{"compound": "monoclinic HfO2", "space_group": "P21/c", "system": "interstitial Si", "method": "HSE06", "remark": "a lower state may be missing; the host's gap may be too narrow; this method missed its lab check", "transition level above valence band (0/-2) [eV]": 5.11, "transition level below conduction band (0/-2) [eV]": 0.61}
{"compound": "wurtzite GaN", "space_group": "P63mc", "system": "Be on Ga's site next to Ca on Ga's site, in its lowest form at each charge", "method": "DD-r2SCAN", "remark": "not checked against measurements", "transition level above valence band (0/-1) [eV]": 0.79, "pressure coefficient of the transition level's height above the valence band (0/-1) [meV/GPa]": -2, "pressure coefficient of the transition level's depth below the conduction band (0/-1) [meV/GPa]": 40}
{"compound": "rhombohedral lanthanum aluminate", "system": "Al-site vacancy (VAl), net spin 3 μB at charge +2 and 2 μB at charge +1", "method": "HISS", "remark": "the same atoms are lower as another defect; the spin is unsure; this method missed its lab check", "transition level above valence band (+2/+1) [eV]": 1.07, "transition level below conduction band (+2/+1) [eV]": 5.09}
{"compound": "HfZrO4 (HZO)", "space_group": "Pc, #7", "system": "H–Sc complex (H(i)–Sc(Hf)), net spin 1 μB at charge -1 and 0 μB at charge -2", "method": "HSE06", "remark": "one charge is never the lowest (negative U)", "transition level above valence band (-1/-2) [eV]": 3.02, "transition level below conduction band (-1/-2) [eV]": 2.60}
{"compound": "4H-silicon carbide", "system": "F–Be complex (F(i)–Be(Si)), in its lowest form at each charge", "method": "DD-r2SCAN", "remark": "not checked against measurements", "transition level above valence band (0/-1) [eV]": 1.28, "pressure coefficient of the transition level's height above the valence band (0/-1) [meV/GPa]": -4, "pressure coefficient of the transition level's depth below the conduction band (0/-1) [meV/GPa]": 7}
{"compound": "GaAlSb2", "space_group": "P-4m2, #115", "system": "Hf replacing Al (HfAl), an ordered alloy", "method": "G₀W₀@r2SCAN + r2SCAN+rVV10 relaxation energies", "remark": "spin-orbit coupling matters here, and is left out; less sure for a partly filled d or f shell; not converged with the cell's size; not checked against measurements", "transition level above valence band (+1/0) [eV]": 0.97}
{"compound": "CH on Se's site in free-standing monolayer PdSe2 (pentagonal)", "method": "HSE06", "remark": "such values missed their lab check", "transition level above valence band (0/-1) [eV]": 0.87, "transition level below conduction band (0/-1) [eV]": 1.35, "transition level relative to the vacuum level (0/-1) [eV]": -5.11}
{"compound": "galena (lead sulfide)", "system": "N replacing S (NS)", "method": "DD-RSH-CAM + a hydrogenic model with r2SCAN's band mass", "remark": "spin-orbit coupling matters here, and is left out; this method missed its lab check", "transition level above valence band (0/-1) [eV]": 0.00, "transition level below conduction band (0/-1) [eV]": 0.59}
{"compound": "Si_Mo+V_S defect complex in free-standing 2H-MoS2 single layer", "method": "HSE06", "remark": "such values missed their lab check", "transition level above valence band (+1/0) [eV]": 0.24, "transition level below conduction band (+1/0) [eV]": 1.98, "transition level relative to the vacuum level (+1/0) [eV]": -6.13, "transition level above valence band (0/-1) [eV]": 1.54, "transition level below conduction band (0/-1) [eV]": 0.68, "transition level relative to the vacuum level (0/-1) [eV]": -4.83}
{"compound": "Si (silicon)", "system": "interstitial vanadium atom complexed with a substitutional Au atom, in its lowest form at each charge", "method": "DD-r2SCAN", "remark": "the spin is unsure", "transition level above valence band (+1/0) [eV]": 0.28, "pressure coefficient of the transition level's height above the valence band (+1/0) [meV/GPa]": -5, "pressure coefficient of the transition level's depth below the conduction band (+1/0) [meV/GPa]": -12}
{"compound": "Aurivillius-phase SrBi2Ta2O9", "space_group": "Cmc21", "system": "B on Ta's site", "method": "DD-RSH-CAM", "transition level above valence band (+4/+3) [eV]": 0.72, "transition level below conduction band (+4/+3) [eV]": 3.71}
{"compound": "MgZn3Se4", "space_group": "P-43m, #215", "system": "Ta replacing Zn (TaZn), an ordered alloy", "method": "G₀W₀@r2SCAN + r2SCAN relaxation energies", "remark": "spin-orbit coupling matters here, and is left out; less sure for a partly filled d or f shell; an unsure finite-size correction; the host's gap may be too narrow; not converged with the cell's size; not checked against measurements", "transition level above valence band (+3/+2) [eV]": 0.88}
{"compound": "zinc blende SiGe", "system": "Au replacing Si (AuSi), an ordered alloy, net spin 1 μB at charge 0 and 0 μB at charge -1", "method": "HISS", "remark": "the spin is unsure; this method missed its lab check", "transition level above valence band (0/-1) [eV]": 0.60, "transition level below conduction band (0/-1) [eV]": 0.75}
{"compound": "interstitial Ni in a-SiOₓ with stoichiometry parameter x = 1.75", "system": "mean over cells' lowest sites", "method": "DD-PBE0 on r2SCAN geometries", "remark": "not checked against measurements; the glass is a bond-switching model", "transition level above valence band (+2/+1) [eV]": 2.13, "transition level above valence band (+1/0) [eV]": 4.88, "transition level above valence band (0/-1) [eV]": 5.59}
{"compound": "InAlP2", "space_group": "P-4m2, #115", "system": "interstitial B atom (B(i))", "method": "DD-RSH-CAM", "remark": "a lower state may be missing; this method missed its lab check", "transition level above valence band (+3/+1) [eV]": 0.55, "transition level below conduction band (+3/+1) [eV]": 1.83}
{"compound": "sapphire (alumina)", "system": "H–Zn complex (H(i)–Zn(Al)), net spin 2 μB at charge +2 and 1 μB at charge +1", "method": "DD-r2SCAN", "remark": "it has rearranged away from the named sites", "transition level above valence band (+2/+1) [eV]": 1.50, "transition level below conduction band (+2/+1) [eV]": 8.65}